{"formula": "SrGa2GeSiO8", "sg": "P-1", "xc": "DFT-r2SCAN", "density [g/cm³]": 4.01, "energy above competing phases [meV/atom]": 24, "cohesive energy [eV/atom]": 5.45}
{"formula": "orthorhombic Y₄ZrSi", "sg": "Cmcm", "xc": "DFT-r2SCAN", "density [g/cm³]": 4.61, "energy above competing phases [meV/atom]": 134, "cohesive energy [eV/atom]": 4.72, "states at Fermi level [per eV per atom]": 0.76}
{"formula": "trigonal SnWSe₅", "sg": "P3", "xc": "r2SCAN+rVV10", "density [g/cm³]": 6.86, "energy above competing phases [meV/atom]": 92, "cohesive energy [eV/atom]": 3.99}
{"formula": "orthorhombic MgAl₂SiO₆", "sg": "Cmcm", "xc": "DFT-r2SCAN", "density [g/cm³]": 3.60, "energy above competing phases [meV/atom]": 8, "cohesive energy [eV/atom]": 6.24}
{"formula": "trigonal CuS", "sg": "P3̄m1", "xc": "r2SCAN+rVV10", "density [g/cm³]": 4.66, "cohesive energy [eV/atom]": 3.84, "states at Fermi level [per eV per atom]": 0.746, "experiment": "CuS (P63/mmc): cohesive energy = 670.2 kJ/mol (standard enthalpy of atomisation at 298 K); CuS (covellite, P63/mmc): density = 4.602 g/cm³ (calculated from unit cell)"}
{"formula": "Ca3SiSe5", "sg": "R3m", "xc": "DFT-r2SCAN", "density [g/cm³]": 3.50, "energy above competing phases [meV/atom]": 97, "cohesive energy [eV/atom]": 4.24}
{"formula": "CaVO3F", "sg": "Pnma", "xc": "DFT-r2SCAN", "density [g/cm³]": 3.72, "energy above competing phases [meV/atom]": 37, "cohesive energy [eV/atom]": 5.83}
{"formula": "tetragonal Ni₉Ge", "sg": "P4/mmm", "xc": "DFT-PBEsol", "density [g/cm³]": 9.29, "energy above competing phases [meV/atom]": 140, "states at Fermi level [per eV per atom]": 1.49}
{"formula": "trigonal ordered In₀.₅Ga₁.₅S₃", "sg": "P3̄1m", "xc": "r2SCAN+rVV10", "density [g/cm³]": 3.97, "energy above competing phases [meV/atom]": 27, "cohesive energy [eV/atom]": 3.80}
{"formula": "orthorhombic LaCr₃As₃", "sg": "Pnma", "xc": "r2SCAN+rVV10", "density [g/cm³]": 6.29, "energy above competing phases [meV/atom]": 170, "cohesive energy [eV/atom]": 4.11, "states at Fermi level [per eV per atom]": 0.32}
{"formula": "Mn4Nb8O7", "sg": "Cmmm", "xc": "DFT-r2SCAN", "density [g/cm³]": 7.34, "energy above competing phases [meV/atom]": 40, "cohesive energy [eV/atom]": 6.04, "states at Fermi level [per eV per atom]": 0.39}
{"formula": "cubic Ti₂VN₄", "sg": "Fd3̄m", "xc": "DFT-r2SCAN", "density [g/cm³]": 4.61, "energy above competing phases [meV/atom]": 175, "cohesive energy [eV/atom]": 6.09, "states at Fermi level [per eV per atom]": 0.43}
{"formula": "orthorhombic SrNi₅", "sg": "Cmcm", "xc": "DFT-r2SCAN", "density [g/cm³]": 6.99, "energy above competing phases [meV/atom]": 53, "cohesive energy [eV/atom]": 4.14, "states at Fermi level [per eV per atom]": 1.07}
{"formula": "Li2CaCrC2H2", "sg": "Cmcm", "xc": "DFT-r2SCAN", "density [g/cm³]": 2.36, "cohesive energy [eV/atom]": 3.67, "states at Fermi level [per eV per atom]": 0.255}
{"formula": "LaMg2GaO5", "sg": "P1", "xc": "DFT-r2SCAN", "density [g/cm³]": 5.63, "cohesive energy [eV/atom]": 5.62}
{"formula": "orthorhombic LaNi₂Al₅", "sg": "Immm", "xc": "DFT-r2SCAN", "density [g/cm³]": 4.78, "energy above competing phases [meV/atom]": -33, "cohesive energy [eV/atom]": 4.54, "states at Fermi level [per eV per atom]": 0.31}